Calculated properties

We ran rev-vdW-DF2//r2SCAN+rVV10 on WCl5 adsorbed on a full inhibitor layer of acetic acid (bound by AcOH + OH* → C2H3O2* + H2O; 3.4 per nm²), less one molecule per cell, on amorphous SiO₂ surface bearing 4.1 OH groups per nm² (surface cell area 1.45 nm²) (remark: not checked against measurements; one patch of a glass that a learned potential made; the slab has a lower form) and found that its E_ads of the molecule (negative = bound) is -1.09 eV.
We ran rev-vdW-DF2//r2SCAN+rVV10 on (1,3-cyclohexadiene)(p-cymene)ruthenium adsorbed on a full inhibitor layer of acetic acid (bound by AcOH + NH2* → C2H3O2* + NH3; 4.3 per nm²) on amorphous Si₃N₄ surface with 4.3 NH₂ nm⁻² and 4.3 NH nm⁻² (surface cell area 1.16 nm²) (remark: not checked against measurements; one patch of a glass that a learned potential made; the slab has a lower form) and found that its E_ads of the molecule (negative = bound) is -0.85 eV.
When TaCl5 adsorbed on a full inhibitor layer of butanethiol (bound by BuSH → C4H9* + S* + ½ H2; 2.7 per nm²), less one molecule per cell, on bare W(110) (1.48 nm² cell) is calculated with optB88-vdW//r2SCAN+rVV10 (remark: not checked against measurements), the E_ads of the molecule (negative = bound) is -3.03 eV.
We ran optB88-vdW//r2SCAN+rVV10 on (1-ethyl-1,4-cyclohexadiene)(ethylbenzene)ruthenium adsorbed on a full inhibitor layer of butanal (bound by butanal → C4H7O* + ½ H2; 3.8 per nm²) on clean (0001) facet of Ru (surface cell area 1.57 nm²) (remark: not checked against measurements) and found that its E_ads of the molecule (negative = bound) is -1.09 eV.
When butylphosphonic acid adsorbed on clean (111) facet of Cu (surface cell area 1.48 nm²) is calculated with optB88-vdW//r2SCAN+rVV10 (remark: not checked against measurements), the E_ads of the molecule (negative = bound) is -1.18 eV.